Computed values

With r²SCAN, we obtain for the Te–N complex (Te_As–N_As) in GaAs (charge +1) (remark: such values missed their lab check; one k-point can split like atoms by about 0.3 eV) an As 3d core-electron binding energy shift ΔCEBE referenced to defect-free bulk (initial-state model, mean of 2 atoms at a distance of 4.4 Å from the defect centre) of 0.20 eV, an As 3d core-electron binding energy shift ΔCEBE referenced to defect-free bulk (initial-state model, mean of 2 atoms at a distance of 5.1 Å from the defect centre) of 0.16 eV, an As 3d core-electron binding energy shift ΔCEBE referenced to defect-free bulk (initial-state model, mean of 2 atoms at a distance of 5.2 Å from the defect centre) of 0.17 eV and an initial-state As 3d core-level binding energy shift relative to the pristine crystal for an atom 5.9 Å from the defect center of 0.15 eV.